First-principles data

Task: estimate the r2SCAN meta-GGA result for Sr2Ca2Sb2Se in I4/mmm, no. 139 (at the lattice parameters of Sr2Ca2Sb2S).
Answer: electron effective mass 0.28 m_0

Task: estimate the GGA-PBEsol result for Rb2CdGeSe4 in I-4.
Answer: electron effective mass 0.27 m_0

Task: estimate the GGA-PBEsol result for BaPbGa4O8 in Pm, no. 6 (at the lattice parameters of BaPbAl4O8).
Answer: electron effective mass 0.46 m_0

Q: What does GGA-PBEsol give for NaCa4Ta3O12 in Im-3m, no. 229?
A: The electron effective mass is 0.68 m_0.

Q: What does optPBE-vdW give for In3Al2P5 in R3m, no. 160 (-3% (11-20) biaxial strain)?
A: The electron effective mass is 0.41 m_0.

Task: estimate the GGA-PBEsol result for Sc2NaAgTe4 in Ima2, no. 46 (remark: doubtful).
Answer: electron effective mass 0.63 m_0

Task: estimate the vdW-DF2 result for Zn4Be3Se3Te4 in R3m, no. 160.
Answer: electron effective mass 0.13 m_0

Task: estimate the HISS result for face-centered cubic Ar.
Answer: electron effective mass 0.61 m_0
In experiments on it, the electron mass is 0.45 m_e (solid, from Wannier series of methyl iodide impurity, impurity absorption spectra).

Task: estimate the GLLB-SC result for SiH8 in I-4m2, no. 119 (pressure: 1 GPa) (remark: doubtful).
Answer: electron effective mass 1.15 m_0

Q: What does PBEsol+D3(BJ) give for AgNCO in P2_1/m, no. 11 (pressure: 4.5 GPa)?
A: The electron effective mass is 1.56 m_0.

Task: estimate the TPSS result for Zr3TiO8 in Pmm2 (remark: doubtful).
Answer: electron effective mass 2.60 m_0

Task: estimate the r2SCAN+D3(BJ) result for BiNS2F6 in Cmmm, no. 65 (remark: doubtful).
Answer: electron effective mass 1.96 m_0